At the DFT (r2SCAN) level, the 36 Zn atoms in amorphous InGaZnO_x (In/Ga/Zn molar ratio 5/1/6) (quenched sample no. 7, free of defects) (remark: such values missed their lab check; a learned potential made the glass) shows a mean size of the quadrupole coupling C_Q of ⁶⁷Zn (over all) of 20.5 MHz, a mean size of the quadrupole coupling C_Q of ⁶⁷Zn (over the 27 bonded to 4 O) of 21.2 MHz and a mean size of the quadrupole coupling C_Q of ⁶⁷Zn (over the 8 bonded to 5 O) of 18.3 MHz.

According to DFT (r2SCAN), the 14 Zn atoms in amorphous InGaZnO_x (In/Ga/Zn molar ratio 3/1/1) (quenched sample no. 5, free of defects) (remark: such values missed their lab check; a learned potential made the glass) has a mean size of the quadrupole coupling C_Q of ⁶⁷Zn (over all) of 24.7 MHz and a mean size of the quadrupole coupling C_Q of ⁶⁷Zn (over the 12 bonded to 4 O) of 20.2 MHz.